At the RPBE on rescaled r²SCAN geometries level, the O_Ir–S_Ir defect pair, with both O and S off-center, in iridium (space group Fm-3m) (108-site cell, pair separation 2.73 Å (lattice sites 2.72 Å apart), no host neighbours in common, CN(O–Ir) = 3, CN(S–Ir) = 3) (remark: the same calculation in r2SCAN missed its lab check on indium's pairs in Cu and Ag; may include binding to the vacancies beside the guests) shows an Eb (positive if bound) of 0.756 eV.

According to DFT (r2SCAN), interstitial B paired with interstitial O in elemental ruthenium (space group P6_3/mmc) (supercell of 96 sites, d(B–O) = 4.85 Å, no host neighbors in common, CN(B–Ru) = 6, CN(O–Ru) = 4) (remark: not checked against measurements; may not be converged with the cell's size) has an Eb (positive if bound) of 0.043 eV.

According to PBEsol on rescaled r²SCAN geometries, the H_i–S_Mo defect pair in molybdenum (space group Im-3m) (pair at 2.18 Å in a cell of 108 lattice sites, no bridging host atoms, 3 Mo in the first shell of H) (remark: not checked against measurements) has an Eb (positive if bound) of 0.394 eV.

At the RPBE on rescaled r²SCAN geometries level, interstitial C paired with V substituting for Cu in copper (space group Fm-3m) (4.06 Å pair in a 108-site cell, 1 host atom common to both first shells, C–Cu coordination number 6) (remark: not checked against measurements) shows an Eb (positive if bound) of 0.018 eV.

At the PBEsol on rescaled r²SCAN geometries level, the F_Ni–O_Ni defect pair, with both F and O off-center, in nickel monoaluminide (space group Pm-3m) (CsCl type structure, 108-site supercell, 2.57 Å apart, on lattice sites 2.86 Å apart, sharing no host neighbours, F beside 4 Al, O beside 4 Al and 1 Ni) (remark: not checked against measurements; may include binding to the vacancies beside the guests; the interaction reaches far, so further shells and periodic images may matter) shows an Eb (positive if bound) of 1.050 eV.

According to RPBE on r²SCAN+rVV10 geometries, Sr adatom on free-standing single-layer 1H-MoS2 containing three empty S columns about one ring (remark: the same calculation in r2SCAN+rVV10 missed its lab check; a lower state that displaces an atom of the sheet isn't counted) has a −ΔE_ads at the most stable site, relative to the free atom of 3.99 eV and an energy relative to an adatom on the pristine sheet at its deepest site of -3.29 eV.

At the RPBE on rescaled r²SCAN geometries level, the Cl-O pair (Cl on Rh's site and interstitial O) in Rh (space group Fm-3m) (108-site supercell, 2.30 Å apart, sharing no host neighbours, O beside 3 Rh) (remark: not checked against measurements; the interaction reaches far, so further shells and periodic images may matter) shows an Eb (positive if bound) of 1.002 eV.

At the RPBE on rescaled r²SCAN geometries level, the Mn-F pair (Mn on Co's site and F off-centre on a vacant Co site) in Co (space group Fm-3m) (108-site supercell, 2.05 Å apart, on lattice sites 2.48 Å apart, sharing 2 host neighbours, F beside 2 Co) (remark: the same calculation in r2SCAN missed its lab check on indium's pairs in Cu and Ag; may include binding to the vacancy beside F) shows an Eb (positive if bound) of 0.276 eV.

According to RPBE on r²SCAN+rVV10 geometries, single Pb atom on freestanding 1H-MoSe2 monolayer with an Se divacancy formed by removing the top and bottom Se atoms of one column (remark: the same calculation in r2SCAN+rVV10 missed its lab check) has a −ΔE_ads at the most stable site, relative to the free atom of 2.10 eV and an energy relative to an adatom on the pristine sheet at its deepest site of -1.55 eV.

According to HSE06+rVV10 on r²SCAN+rVV10 geometries, a single Cd atom on free-standing graphene with a divacancy co-doped by N and O alternating over its 4 rim sites (remark: the same calculation in r2SCAN+rVV10 missed its lab check; may not be converged) has a −ΔE_ads at the most stable site, relative to the free atom of 0.06 eV, a transition-state energy relative to the isolated atom, for passage through the sheet of 1.13 eV, an energy relative to an adatom on the pristine sheet at its deepest site of 0.12 eV and a ΔETS for passing through the sheet (ref. adatom on pristine sheet) of 1.30 eV.

At the r²SCAN+rVV10 level, single Ca adatom on a free-standing pristine 1H-MoSe2 monolayer (remark: this method missed its lab check) shows a −ΔE_ads at the most stable site, relative to the free atom of 1.43 eV, a transition-state energy relative to the isolated atom, for passage through the sheet of 2.52 eV, a most favorable site energy measured from bulk calcium of 0.81 eV and an energy at the through-sheet saddle point with respect to bulk calcium of 4.76 eV.

According to r²SCAN+rVV10, a lone C atom on free-standing monolayer h-BN with a four-atom defect hole consisting of one N site and its three neighbouring sites (remark: barely checked against measurements) has an energy required to remove the atom from its most stable site to the free-atom state of 10.44 eV and an energy relative to an adatom on the pristine sheet, at its deepest site of -9.38 eV.

At the r²SCAN+rVV10 level, one N atom on free-standing graphene with a divacancy whose 4 rim atoms each carry one H (remark: barely checked against measurements; a lower state that displaces an atom of the sheet isn't counted) shows an energy required to remove the atom from its most stable site to the free-atom state of 1.66 eV, an E_ads(½ N2) at the deepest site of 3.12 eV and an energy relative to an adatom on the pristine sheet, at its deepest site of -1.20 eV.

At the PBEsol on rescaled r²SCAN geometries level, the complex of two copper atoms replacing two ruthenium atoms in ruthenium monoaluminide (space group Pm-3m) (CsCl structure, 108-atom host supercell, relaxed distance 3.08 Å, ideal site distance 2.98 Å, 4 common host neighbors) (remark: not checked against measurements) shows an Eb (positive if bound) of 0.017 eV.

At the rev-vdW-DF2 on r²SCAN+rVV10 geometries level, graphene (free-standing) with a six-atom, single-ring hole whose 6 rim atoms each bear one H, plus one Se atom (remark: barely checked against measurements) shows an energy required to remove the atom from its most stable site to the free-atom state of 1.18 eV.

At the rev-vdW-DF2 on r²SCAN+rVV10 geometries level, one O atom on free-standing monolayer h-BN, six-atom hole of one ring (remark: barely checked against measurements) shows an energy required to remove the atom from its most stable site to the free-atom state of 5.93 eV, an E_ads(½ O2) at the deepest site of -2.87 eV and an energy relative to an adatom on the pristine sheet, at its deepest site of -4.00 eV.

According to HSE06+rVV10 on r²SCAN+rVV10 geometries, one Y atom on free-standing monolayer 1H-MoTe2 with one Te vacancy in the upper face (remark: the same calculation in r2SCAN+rVV10 missed its lab check) has a −ΔE_ads at the most stable site, relative to the free atom of 6.31 eV and an energy relative to an adatom on the pristine sheet at its deepest site of -4.30 eV.

At the RPBE on r²SCAN+rVV10 geometries level, one Cr atom on free-standing monolayer 1H-MoS2 with two S vacancies, one in each face and as close as they can be, at 4% biaxial tension (remark: the same calculation in r2SCAN+rVV10 missed its lab check) shows a −ΔE_ads at the most stable site, relative to the free atom of 2.42 eV, a transition-state energy relative to the isolated atom, for passage through the sheet of -0.54 eV, an energy relative to an adatom on the pristine sheet at its deepest site of -1.24 eV and a ΔETS for passing through the sheet (ref. adatom on pristine sheet) of 0.65 eV.

According to RPBE on r²SCAN+rVV10 geometries, single sodium atom on free-standing graphene with a C monovacancy under a 4% biaxial tensile strain (remark: the same calculation in r2SCAN+rVV10 missed its lab check) has a −ΔE_ads at the most stable site, relative to the free atom of 1.98 eV, a transition-state energy relative to the isolated atom, for passage through the sheet of 2.35 eV, an energy relative to an adatom on the pristine sheet at its deepest site of -1.16 eV and a ΔETS for passing through the sheet (ref. adatom on pristine sheet) of 3.18 eV.

According to HSE06+rVV10 on r²SCAN+rVV10 geometries, one Re atom on free-standing monolayer h-BN with a four-atom hole (one N and its three neighbours) whose 6 rim atoms each carry one H (remark: the same calculation in r2SCAN+rVV10 missed its lab check; a lower state that displaces an atom of the sheet isn't counted) has a −ΔE_ads at the most stable site, relative to the free atom of 0.28 eV and an energy relative to an adatom on the pristine sheet at its deepest site of -0.07 eV.

According to RPBE on rescaled r²SCAN geometries, the Mo_Al + H_i defect complex in aluminium (space group Fm-3m) (108 atoms in the defect-free supercell) (remark: not checked against measurements) has an E_bind for the most energetically favourable geometry found (positive if bound) of 0.204 eV.

According to HSE06-D3(BJ) on r²SCAN+rVV10 geometries, one H atom on free-standing monolayer 1H-MoS2 with two S vacancies, one in each face and as close as they can be (remark: barely checked against measurements) has an energy required to remove the atom from its most stable site to the free-atom state of 2.94 eV, an E_ads(½ H2) at the deepest site of -0.68 eV and an energy relative to an adatom on the pristine sheet, at its deepest site of -2.17 eV.

According to rev-vdW-DF2 on r²SCAN+rVV10 geometries, single Cd atom on freestanding 1H-MoSe2 monolayer with an Se divacancy formed by removing the top and bottom Se atoms of one column (remark: the same calculation in r2SCAN+rVV10 missed its lab check) has a −ΔE_ads at the most stable site, relative to the free atom of 0.01 eV, a transition-state energy relative to the isolated atom, for passage through the sheet of 2.17 eV, an energy relative to an adatom on the pristine sheet at its deepest site of 0.16 eV and a ΔETS for passing through the sheet (ref. adatom on pristine sheet) of 2.34 eV.

According to HSE06+rVV10 on r²SCAN+rVV10 geometries, one Pb adatom on free-standing monolayer 1H-MoS2 with a 21.8° pentagon/heptagon tilt grain boundary (Mo-Mo bonded) (remark: the same calculation in r2SCAN+rVV10 missed its lab check) has a −ΔE_ads at the most stable site, relative to the free atom of 3.95 eV, a transition-state energy relative to the isolated atom, for passage through the sheet of 0.18 eV, an energy relative to an adatom on the pristine sheet at its deepest site of -2.84 eV and a ΔETS for passing through the sheet (ref. adatom on pristine sheet) of 1.29 eV.